Within r2SCAN + T-matrix and Boltzmann transport, a Sn_Hf center in monoclinic hafnia (neutral, defect concentration 1 × 10²⁰ cm⁻³) (remark: this method missed its lab check; the host's anharmonic force constants fit less well than usual) is found to have a mean phonon-defect scattering rate from the force-constant change alone (1.5 THz) of 1.4 ns⁻¹, a mean phonon-defect scattering rate from the force-constant change alone (2 THz) of 6.2 ns⁻¹, a mean phonon-defect scattering rate from the force-constant change alone (3 THz) of 17 ns⁻¹, a mean phonon-defect scattering rate from the force-constant change alone (4 THz) of 12 ns⁻¹, a mean phonon-defect scattering rate from the force-constant change alone (6 THz) of 10 ns⁻¹ and a mean phonon-defect scattering rate from the force-constant change alone (8 THz) of 22 ns⁻¹. Within PBEsol (partly with r2SCAN force constants) + T-matrix and Boltzmann transport, Bi on Zn's site in wurtzite ZnO [P63mc] (charge +1, no free-carrier scattering, 1e20 defects/cm³) (remark: the same calculation in r2SCAN missed its lab check on dopants that give free carriers; the defect's scattering is probably a little low; the longest shear waves are probably too slow) is found to have a mean phonon-defect scattering rate from the force-constant change alone (0.5 THz) of 0.24 ns⁻¹ and a mean phonon-defect scattering rate from the force-constant change alone (1 THz) of 3.5 ns⁻¹. A P_Sb center in zincblende gallium antimonide [F-43m, no. 216] (neutral, defect concentration 1 × 10²⁰ cm⁻³) was studied in PBEsol (partly with r2SCAN force constants) + T-matrix and Boltzmann transport (remark: the same calculation in r2SCAN missed its lab check; the host's gap nearly or wholly closes in this functional), where its mean phonon-defect scattering rate from the force-constant change alone (0.5 THz) equals 0.0094 ns⁻¹, its mean phonon-defect scattering rate from the force-constant change alone (1 THz) equals 0.34 ns⁻¹, its mean phonon-defect scattering rate from the force-constant change alone (1.5 THz) equals 12 ns⁻¹, its mean phonon-defect scattering rate from the force-constant change alone (2 THz) equals 24 ns⁻¹ and its mean phonon-defect scattering rate from the force-constant change alone (3 THz) equals 0.76 ns⁻¹. Within PBEsol (partly with r2SCAN force constants) + T-matrix and Boltzmann transport, a F_O center in alpha-gallium(III) oxide (q = +1, n_def = 1 × 10²⁰ cm⁻³, no scattering by free carriers) (remark: the same calculation in r2SCAN missed its lab check on dopants that give free carriers; the defect's scattering is probably a little low) is found to have a mean phonon-defect scattering rate from the force-constant change alone (1.5 THz) of 0.35 ns⁻¹, a mean phonon-defect scattering rate from the force-constant change alone (2 THz) of 1.2 ns⁻¹, a mean phonon-defect scattering rate from the force-constant change alone (3 THz) of 7.1 ns⁻¹, a mean phonon-defect scattering rate from the force-constant change alone (4 THz) of 22 ns⁻¹, a mean phonon-defect scattering rate from the force-constant change alone (6 THz) of 25 ns⁻¹ and a mean phonon-defect scattering rate from the force-constant change alone (8 THz) of 54 ns⁻¹. An O_P center in zincblende indium phosphide [F-43m, no. 216] (q = -1, n_def = 1 × 10²⁰ cm⁻³, no scattering by free carriers) was studied in PBEsol (partly with r2SCAN force constants) + T-matrix and Boltzmann transport (remark: the same calculation in r2SCAN missed its lab check on dopants that give free carriers; the defect's scattering is probably a little low; from a small supercell, whose images affect the defect strongly), where its mean phonon-defect scattering rate from the force-constant change alone (0.5 THz) equals 0.12 ns⁻¹, its mean phonon-defect scattering rate from the force-constant change alone (1 THz) equals 3.6 ns⁻¹, its mean phonon-defect scattering rate from the force-constant change alone (1.5 THz) equals 64 ns⁻¹, its mean phonon-defect scattering rate from the force-constant change alone (2 THz) equals 57 ns⁻¹ and its mean phonon-defect scattering rate from the force-constant change alone (3 THz) equals 2.3 ns⁻¹. Within r2SCAN + T-matrix and Boltzmann transport, a Ba_C center in cubic diamond (carbon) (neutral, defect concentration 1 × 10²⁰ cm⁻³) (remark: this method missed its lab check) is found to have a mean phonon-defect scattering rate from the force-constant change alone (4 THz) of 0.35 ns⁻¹, a mean phonon-defect scattering rate from the force-constant change alone (6 THz) of 1.9 ns⁻¹, a mean phonon-defect scattering rate from the force-constant change alone (8 THz) of 6.6 ns⁻¹, a mean phonon-defect scattering rate from the force-constant change alone (12 THz) of 59 ns⁻¹, a mean phonon-defect scattering rate from the force-constant change alone (16 THz) of 240 ns⁻¹ and a mean phonon-defect scattering rate from the force-constant change alone (24 THz) of 170 ns⁻¹. An Er_Si center in diamond cubic silicon (q = -1, Er relaxed off-site, no electron–phonon scattering, defect density 1e20 cm⁻³) was studied in PBEsol (partly with r2SCAN force constants) + T-matrix and Boltzmann transport (remark: the same calculation in r2SCAN missed its lab check on dopants that give free carriers; from a small supercell, whose images affect the defect strongly; rough, as it relaxed to another structure than r2SCAN's; that move may be an artifact of one k-point; rough, as its distortion may be an artifact of one k-point), where its mean phonon-defect scattering rate from the force-constant change alone (1 THz) equals 1.0 ns⁻¹, its mean phonon-defect scattering rate from the force-constant change alone (1.5 THz) equals 9.6 ns⁻¹, its mean phonon-defect scattering rate from the force-constant change alone (2 THz) equals 290 ns⁻¹, its mean phonon-defect scattering rate from the force-constant change alone (3 THz) equals 230 ns⁻¹, its mean phonon-defect scattering rate from the force-constant change alone (4 THz) equals 170 ns⁻¹ and its mean phonon-defect scattering rate from the force-constant change alone (6 THz) equals 150 ns⁻¹. Within HSE06 (partly with r2SCAN force constants) + T-matrix and Boltzmann transport, a Be_Al center in B3 aluminum phosphide (q = -1, n_def = 1 × 10²⁰ cm⁻³, no scattering by free carriers) (remark: the same calculation in r2SCAN missed its lab check on dopants that give free carriers; the defect's scattering is probably a little low) is found to have a mean phonon-defect scattering rate from the force-constant change alone (1 THz) of 0.0031 ns⁻¹, a mean phonon-defect scattering rate from the force-constant change alone (1.5 THz) of 0.024 ns⁻¹, a mean phonon-defect scattering rate from the force-constant change alone (2 THz) of 0.11 ns⁻¹, a mean phonon-defect scattering rate from the force-constant change alone (3 THz) of 0.85 ns⁻¹, a mean phonon-defect scattering rate from the force-constant change alone (4 THz) of 5.0 ns⁻¹ and a mean phonon-defect scattering rate from the force-constant change alone (6 THz) of 4.0 ns⁻¹.